Computed values

When N on C's site next to S on C's site in 4H-SiC in P63mc (4H polytype, charge 0, spin 1/2, on the hexagonal site of C and the quasi-cubic site of C, about Cs symmetry, nucleus: C with 4 Si at 1.88 to 1.89 Å, 3.56 Å from the atom with the most spin, mean of 2 alike) is calculated with HSE06 hybrid DFT (remark: probably depends on the cell's size), the ¹³C isotropic hyperfine parameter a$_{iso}$ is 27.2 MHz, the b(¹³C) (where A∥ = a + 2b) is 0.27 MHz, the Voronoi atomic spin population ρ is 0.005 electrons and the spin-up minus spin-down s occupation in the atom's PAW sphere is 0.004 electrons.

When the B$_{\mathrm{C}}$–Mg$_{\mathrm{C}}$ center in diamond (carbon) (charge +1, spin 1, about C3v symmetry, nucleus: C with 4 C at 1.53 to 1.55 Å, 2.34 Å from the atom with the most spin, mean of 3 alike) is calculated with DD-PBE0 on HSE06 geometries, the ¹³C isotropic hyperfine parameter a$_{iso}$ is 11.2 MHz, the b(¹³C) (where A∥ = a + 2b) is 2.43 MHz and the Voronoi atomic spin population ρ is 0.034 electrons.